Calculated properties

Crystal	Symmetry	System	Theory	Remark	Result
Zr5In	P-62m	Mo substituting for Zr (next to 2 In and 10 Zr), 1 in 30	rev-vdW-DF2	-	density of states within about 0.4 eV of the Fermi level 1.065 states/eV per atom
C15 YbPt<sub>2</sub>	-	neutral platinum-site vacancy (V<sub>Pt</sub>), 24-atom cell	r2SCAN meta-GGA	doubtful	density of states within about 0.4 eV of the Fermi level 4.694 states/eV per atom
Ag1 Al2 Sc2	P4/mbm, no. 127	neutral silver-on-scandium antisite (Ag<sub>Sc</sub>), 30-atom cell	DFT-LDA	-	density of states within about 0.4 eV of the Fermi level 0.702 states/eV per atom
Co7 Ta1	Fm-3m, no. 225	molybdenum incorporated on the tantalum sublattice (Mo<sub>Ta</sub>), 1 in 4	r2SCAN meta-GGA	-	density of states within about 0.4 eV of the Fermi level 0.833 states/eV per atom; spin polarisation near the Fermi level -56.74 %; largest spin moment on one atom 2.090 μB